At the rev-vdW-DF2 level, the band of the antisymmetric Hf-Cl stretch of Cl bonded to Hf (2 modes per cell) at the reacting site after the step Si-H* + HfCl4 → Si-HfCl3* + HCl on Si(100)-(2×1):H with one H bonded to each Si of every dimer (A$_{cell}$ = 1.2 nm²) (remark: not checked against measurements; the product may have lower forms) shows an out-of-plane IR intensity per cell of 0.6 km/mol.

At the PBEsol on r2SCAN+rVV10 geometries level, a wurtzite-phase Al$_{0.86}$Sc$_{0.14}$N(0001) layer between two iridium (111) contacts held at the same potential (single-domain film of 8 cation layers, minority cations ordered in zigzag chains, sharp interfaces, fcc Ir electrodes strained to the film lattice) (remark: the same calculation in r2SCAN+rVV10 missed its lab check; includes any change in the interface's bonding) shows a change in electron Schottky barrier height on polarization reversal (P away from minus toward the electrode) of -0.30 eV.

According to RPBE, Pt$_3$Ge$_2$ (Cmcm, #63) (remark: not checked against measurements; the lattice has imaginary phonons at 295 K in one or more functionals) has a ρ₀λ product along a (constant mean free path approximation) of 9.56 ×10⁻¹⁶ Ω m², a b-axis ρ₀λ figure of merit in the constant-mean-free-path approximation of 18.5 ×10⁻¹⁶ Ω m², a c-axis ρ₀λ figure of merit in the constant-mean-free-path approximation of 16.3 ×10⁻¹⁶ Ω m² and a product of bulk resistivity and electron mean free path, averaged over current directions, with constant mean free path of 13.6 ×10⁻¹⁶ Ω m².

According to r2SCAN, In migration by the vacancy mechanism in HfN (Fm-3m) (on Hf's site, paired with a vacancy of Hf) (remark: this method missed its lab check) has a Q at fixed vacancy concentration of 4.52 eV.

According to r2SCAN+rVV10, a bilayer of PtSSe (Se-Pt-S from the bottom) on H-MoTe2 midway between AbA BcA and AbA CaB stacking (sites lettered from the bottom, anions in capitals, strained to a common lattice) (remark: not checked against measurements) has an E − E(AbA BcA) of 19.96 meV per unit cell, a van der Waals gap (distance between facing atomic planes) of 3.474 Å and an electrostatic potential step Δφ across the slab (vacuum above minus below) of -842.5 mV.

According to harmonic transition-state theory on rev-vdW-DF2, the reaction SiH3N(CH3)2* → N(CH3)2* + SiH3* on Si-terminated CoSi2(111) precovered with 5.4 Co per nm² (1.12 nm² cell) (remark: this method missed its lab check on clean surfaces' barriers; may be too fast, as any rise to the separated fragments isn't counted) has a log10 of the reactive sticking coefficient at 300 °C of 0.0.

At the HISS level, the complex formed by Al replacing Si and a Si-on-N antisite defect in beta-Si$_3$N$_4$ (on N bonded to 3 Si at 1.73 Å on average, magnetization 0 μB per cell at charge 0 and 1 μB per cell at charge -1, not the lowest-energy form at charge -1) (remark: one charge is never the lowest (negative U); the pair isn't bound at some charges; such barriers missed their lab check, and real ones can be far lower) shows a classical electron capture barrier at charge 0 from the configuration coordinate diagram of 0.04 eV and a Marcus barrier for electron capture in charge state 0 of 0.03 eV.

According to HSE06, Hg replacing Zr in monoclinic ZrO$_2$ (charge -1, spin 1/2, about C1 symmetry, nucleus: O with 2 Zr at 2.08 to 2.11 Å and 1 Hg at 2.20 Å, with the most spin) (remark: this charge is never the stable one) has a ¹⁷O principal hyperfine coupling constant (smallest in magnitude) of 10.8 MHz, a ¹⁷O HFC principal value A$_{ii}$ (second largest in magnitude) of 12.7 MHz, an oxygen-17 hyperfine interaction tensor eigenvalue farthest from zero of -176 MHz and a core spin-polarisation contribution to A$_{iso}$(¹⁷O) of 54.0 MHz.

According to r2SCAN+rVV10//rev-vdW-DF2, the reaction PFO* → PF* + O* on Rh(100) (remark: the same calculation in rev-vdW-DF2 missed its lab check) has an activation energy (E$_a$) relative to the adsorbed reactant state of 1.22 eV.

At the HSE06 level, Sc replacing B in cubic BAs (F-43m, #216) (most favourable atomic arrangement for each defect charge) (remark: not checked against measurements) shows a ΔE$_f$ (q = 0) at a hydrostatic volume change ΔV/V$_0$ = -1.5% of 252 meV, a ΔE$_f$ (q = 0) at a hydrostatic volume change ΔV/V$_0$ = +1.5% of -249 meV, a change in defect formation energy at -2% biaxial strain in the (001) plane, most favorable orientation, charge state 0 of 485 meV, a change in defect formation energy at +2% biaxial strain in the (001) plane, most favorable orientation, charge state 0 of -532 meV, a formation enthalpy change of the defect in charge state 0 with uniaxial loading along [110] to -1% strain, preferred orientation of 40 meV and a formation enthalpy change of the defect in charge state 0 with uniaxial loading along [110] to +1% strain, preferred orientation of -209 meV.

According to harmonic transition-state theory on r2SCAN+rVV10//rev-vdW-DF2, the decomposition of Si$_3$H$_8$* to SiH$_3$SiH$_2$SiH$_2$* + H* over silicon-terminated Mo$_3$Si(110) with preadsorbed oxygen (17.0 atoms/nm²) (lateral cell area: 1.35 nm²) (remark: the same calculation in rev-vdW-DF2 missed its lab check on clean surfaces' barriers; the surface itself rearranges; the layer rearranges into a lower form than its reference; an adsorbed state may be short-lived; it may split as it lands; the layer has a lower arrangement that the search missed; counts from the reactant's rearranged layer; the top may be too high, as its layer is in a higher form than the reactant's; the search may have missed a lower arrangement of the layer; may include a further rebuilding of the surface; a lower path, on which other bonds change too, may exist) has a log10 k$_{fwd}$ (s⁻¹) at 200 °C of 0.4, a log10 k$_{fwd}$ (s⁻¹) at 300 °C of 2.5 and a log10 k$_{fwd}$ (s⁻¹) at 400 °C of 4.0.

At the harmonic transition-state theory on r2SCAN+rVV10//rev-vdW-DF2 level, the decomposition of surface-bound MoOF$_4$ to surface-bound MoOF$_3$ and F on Mo(110) with 14.3 coadsorbed Zn atoms per nm² (lateral cell area: 1.12 nm²) (remark: the same calculation in rev-vdW-DF2 missed its lab check on clean surfaces' barriers; DFT didn't follow the whole path; may be too fast, as any rise to the separated fragments isn't counted) shows a log10 k$_{fwd}$ (s⁻¹) at 200 °C of 3.5, a log10 k$_{fwd}$ (s⁻¹) at 300 °C of 5.2, a log10 k$_{fwd}$ (s⁻¹) at 400 °C of 6.3 and a log10 of the reactive sticking coefficient at 300 °C of 0.0.

According to r2SCAN, Mn at the [1-210](20-21) STGB in hcp Ru (tilt axis [1-210], boundary plane (20-21)) (replacing Ru at the most open boundary site, coverage of one solute atom per 0.72 nm²) (remark: this method missed its lab check) has an E$_{seg}$ relative to a substitutional site in bulk Ru (negative if bound) of -0.41 eV.

At the PBEsol on r2SCAN geometries level, Ca diffusing by the vacancy mechanism in OsAl (Pm-3m, #221) (Os-substitutional, in a pair with V_Os, rich limits at Δμ$_i$ = 0 or zero vacancy formation energy, whichever is reached first, without other compounds) (remark: the same calculation in r2SCAN missed its lab check; an upper bound; diffusion in real samples may be far faster) shows an activation energy of diffusion with equilibrium vacancies, Os-rich of 3.98 eV and an activation energy of diffusion with equilibrium vacancies, Al-rich of 3.27 eV.

According to optB88-vdW on rev-vdW-DF2 geometries, an ordered monolayer of the phosphonic acid C18H39O3P (R-PO(OH)2 → RPO3* + H2, R = octadecyl) on clean Co(0001) (3.17 molecules per square nanometre, with 1 in the computational cell) (remark: this kind of calculation missed its lab check; such changes were mostly too negative; noisy by about 0.05 eV) has a ΔWF upon coating of -1.37 eV.

At the ωB97M-V//ωB97X-D3(BJ) level, gaseous AsH(hmds) (name: (bis(trimethylsilyl)amido)hydridoarsenic) (remark: not checked against measurements) shows an adiabatic ionisation energy of 6.64 eV.

At the r2SCAN on PBEsol geometries level, random substitution of zirconium by silicon in ZrSi$_2$ (Cmcm, #63) (defect-to-lattice-site ratio 5.9:100, corresponding to 18% of the zirconium positions) (remark: many defects may have changed form on relaxing; not fully relaxed) shows an approximate Zr share of the projected DOS at the Fermi level of 56 % and an approximate Si share of the projected DOS at the Fermi level of 44 %.

At the rev-vdW-DF2 on r2SCAN+rVV10 geometries level, one F atom on free-standing monolayer 1H-MoS2 with O in place of one S of the upper face (remark: r2SCAN+rVV10 missed the one such barrier measured; partly strain, at r2SCAN+rVV10's lattice constant) shows a transmission transition-state energy referenced to the adsorbed atom on the undefected layer of 3.04 eV.

At the r2SCAN level, the complex formed by C replacing As and Te replacing As in AlAs (charge 0, Cs symmetry, local vibrational mode: the 2nd highest of 13 found about its light atoms) (remark: further local modes may be missing) shows a ¹²C→¹³C isotope shift of the harmonic frequency for the defect's C atom of -19.8 1/cm.

According to HSE06 on r2SCAN+rVV10 geometries, Os-doped 2H-WSe$_2$ (P63/mmc) with 4.17% of W sites substituted (6.7×10²⁰ cm⁻³) (layered bulk, q = 0 dopants in a periodic supercell, cell fixed at the host r2SCAN+rVV10 lattice, dopant site mm2, spin-orbit coupling not included) (remark: not checked against measurements; other states lie between the host-like edges) has a calculated change in the gap between the host-like VBM and CBM on doping of 0.047 eV and an energy separation of filled and empty bands in the doped crystal at the calculated k-points of 0.891 eV.

At the PBEsol on HSE06 geometries level, the complex formed by Zn replacing Al and H in an interstitial position in alpha-Al$_2$O$_3$ (R-3c, #167) (charge +1, spin 1/2, about C1 symmetry, nucleus: Al with 6 O at 1.84 to 1.95 Å, 1.93 Å from the atom with the most spin) (remark: the sign means little, as η is near 1) shows a ²⁷Al C$_Q$ of 2.47 MHz.

At the G0W0@ωB97X-D3(BJ)//ωB97X-D3(BJ) level, gaseous HfCl2(NH3) (name: amminedichlorohafnium) (remark: not checked against measurements; spin-contaminated) shows an ionisation energy of occupied level 1, counted from the highest, degenerate levels grouped of 6.4 eV, an ionisation energy of occupied level 2, counted from the highest, degenerate levels grouped of 11.4 eV, an ionisation energy of occupied level 3, counted from the highest, degenerate levels grouped of 11.7 eV, an ionisation energy of occupied level 4, counted from the highest, degenerate levels grouped of 12.1 eV, an ionisation energy of occupied level 5, counted from the highest, degenerate levels grouped of 12.7 eV and an ionisation energy of occupied level 6, counted from the highest, degenerate levels grouped of 14.1 eV.

According to r2SCAN, Ag (Fm-3m) (in tension along [111], other stresses relaxed) has an ε$_{trans}$ along [1-10] at ε$_{axial}$ = +1% of -0.3 %, an ε$_{trans}$ along [1-10] at ε$_{axial}$ = +2.5% of -0.7 %, an ε$_{trans}$ along [1-10] at ε$_{axial}$ = +5% of -1.3 % and an ε$_{trans}$ along [1-10] at ε$_{axial}$ = +7.5% of -1.7 %.

According to r2SCAN+rVV10, a wurtzite AlN(0001) film sandwiched between Ti-terminated TiN(111) electrodes under short-circuit conditions (8 cation planes thick, rock-salt TiN strained to fit the film, abrupt single-domain model, with 1/3 N added for each outermost cation at its top interface, polarized toward the top interface, planes counted from the interface that the polarization points away from) (remark: not checked against measurements) has a layer-resolved density of states at E$_F$ for cation layer 1 of 0.018 per eV per cation, a layer-resolved density of states at E$_F$ for cation layer 2 of 0.0011 per eV per cation, a layer-resolved density of states at E$_F$ for cation layer 3 of 0.00016 per eV per cation, a layer-resolved density of states at E$_F$ for cation layer 4 of 1.7e-05 per eV per cation, a layer-resolved density of states at E$_F$ for cation layer 5 of 2.4e-05 per eV per cation and a layer-resolved density of states at E$_F$ for cation layer 6 of 0.00022 per eV per cation.